Simulation summary

* AlGa (R-3m), under -1.5% of biaxial strain in the (0001) plane ({111} on the underlying cubic axes): MS-PBEl (remark: doubtful) density of states within about 0.4 eV of the Fermi energy 0.374 states/eV per atom
* plutonium monosilicide (PuSi) (Pnma), (0 0 1) surface, 5.6 Å film: r²SCAN magnetic moment 3.0 Bohr magnetons per atom
* SrPdSb (P63/mmc): GGA-PBEsol density of states within about 0.4 eV of the Fermi energy 0.585 states/eV per atom
* CsBi2F7(1 0 0) slab (Cmmm), 14.5 Å film: HISS computed minimum direct energy gap 5.379 eV
* InAlTe3(0 1 0) slab (Cc), 19.3 Å film: r2SCAN+D3(BJ)-ATM E_vac − E_CBM 4.1 eV
* Cd2Zn4SeTe5 (P1), neutral Te vacancy (site 5 of 5), 24-atom cell: r²SCAN mean outward NN displacement Δr around the defect -0.086 Å, largest displacement of a host atom 1.041 Å
* barium monoxide (BaO) (P63/mmc), (10-10) surface, 15.6 Å film: HSEsol computed minimum direct energy gap 2.825 eV; vs lab value: bulk BaO (NaCl type, Fm-3m): smallest direct gap 3.98 eV (single crystal, 2 K, direct gap at X point)
* GaAl2N2As (P3m1), Hg atom occupying an Al lattice site (HgAl) (site 3 of 4), 1 in 16: LDA density of states within about 0.4 eV of the Fermi energy 0.086 states/eV per atom
* Cu2O (Pn-3m), Bi substituting for Cu, 1 in 16: SCAN+rVV10 (remark: doubtful: the moment doesn't fit the electron count, so bands are partly filled on this k-mesh) total spin magnetic moment of the cell 1.631 μB, maximum local spin moment 0.280 μB
* Fe4CoGa (P4/mmm), Sn atom occupying a Ga lattice site (SnGa), 1 in 4: BLYP (remark: doubtful: it includes the strain energy of another functional's geometry) substitutional energy 1.2 eV
* Ni4Cu (I4/m), (110) surface, 3.9 Å film: HSE12s computed band gap 0.0 eV
* PtPdV6SiGe3 (Pm): GGA-PBEsol density of states within about 0.4 eV of the Fermi energy 0.779 states/eV per atom, PtPdV6Si4–PtPdV6Ge4 mixing energy (Pm endmembers as reference) -1.891 meV atom⁻¹
* Sc3Ru2Au (P4/mmm): GGA-PBEsol bulk modulus B 142 GPa
* YFeCo3B (P6/mmm), Al atom occupying a B lattice site (AlB), 1 in 6: GGA-PBEsol substitutional energy 1.8 eV
* Zr4CuGa(1 0 1) slab (P4/mcc), 4.1 Å film: EV93 E_vac − E_F 3.1 eV
* Hf4TiS10 (P-3m1): r2SCAN+D3(BJ) a-axis length 3.592 Å, lattice constant c 29.16 Å